First-principles data

formula & case & theory & remark & result \\
\hline
Ti-substituted ZnO (P63mc, Zn-site dopant fraction 1.39%, dopant density 5.9×10²⁰ cm⁻³) & periodic array of neutral dopants, at the undoped r2SCAN lattice, no spin-orbit coupling & r2SCAN & not checked against measurements & E_F − E_C (undoped host with the same number of electrons in jellium) 1.222 eV \\
α-Ga2O3 (R-3c) with Nb on 1.56% of the Ga sites (6.5×10²⁰ cm⁻³) & periodic array of neutral dopants, at the undoped r2SCAN lattice, no spin-orbit coupling & r2SCAN & not checked against measurements; dopant states pin the Fermi level, so the carrier count is an estimate & E_F − E_C (rigid-band approximation, undoped host at the same electron concentration) 0.374 eV; rigid-band DOS at E_F of the host at the same n-type carrier concentration 6.5e+20 per eV per cm³ \\
substitutionally Cl-doped w-CdSe (P6₃mc), Cl_Se at 2.78% site fraction of the Se sublattice, 4.9×10²⁰ cm⁻³ & periodic array of neutral dopants, at the undoped r2SCAN+rVV10 lattice, no spin-orbit coupling & TASK on r2SCAN geometries & not checked against measurements & E_F − E_C (rigid-band approximation, undoped host at the same electron concentration) 0.955 eV; rigid-band DOS at E_F of the host at the same n-type carrier concentration 1.1e+21 per eV per cm³ \\
iodine-doped cubic-phase ZnS (F-43m) (I on 3.12% of S sites, 8.0×10²⁰ I atoms per cm³) & periodic array of neutral dopants, at the undoped r2SCAN lattice, no spin-orbit coupling & TASK on r2SCAN geometries & not checked against measurements; the sampled k-points may miss some valleys & penetration of the Fermi level into the conduction band 0.814 eV \\
SrTiO3 in the cubic Pm-3m structure with 12.5% of the Ti atoms replaced by Sb (2.1×10²¹ cm⁻³) & periodic array of neutral dopants, at the undoped r2SCAN lattice, no spin-orbit coupling & r2SCAN & not checked against measurements; forms that distort the whole host were lower & E_F − E_C (rigid-band approximation, undoped host at the same electron concentration) 0.220 eV; rigid-band DOS at E_F of the host at the same n-type carrier concentration 1.6e+22 per eV per cm³ \\
Ce_Ga-doped α-Ga2O3 (R-3c) at 6.25% Ga-site occupancy (2.6×10^21 cm^-3) & periodic array of neutral dopants, at the undoped r2SCAN lattice, no spin-orbit coupling & LAK on r2SCAN geometries & not checked against measurements; the band is ill-defined, so it's taken as rigid; dopant states pin the Fermi level, so the carrier count is an estimate & penetration of the Fermi level into the conduction band 0.187 eV \\
ZnO (P63mc) with Hf on 6.25% of the Zn sites (2.6×10²¹ cm⁻³) & periodic array of neutral dopants, at the undoped r2SCAN lattice, site symmetry 3m, no spin-orbit coupling & TASK on r2SCAN geometries & not checked against measurements; another form is close in energy, and other methods may prefer it & E_F − E_C (undoped host with the same number of electrons in jellium) 2.439 eV \\
heavily Ti-doped In2O3 (Ia-3) with 1.56% substitution on the In sublattice (4.8×10²⁰ cm⁻³) & periodic array of neutral dopants, site beside 6 O, at the undoped r2SCAN lattice, site symmetry 2, no spin-orbit coupling & r2SCAN & not checked against measurements; another form is close in energy, and other methods may prefer it & E_F − E_C (undoped host with the same number of electrons in jellium) 0.846 eV \\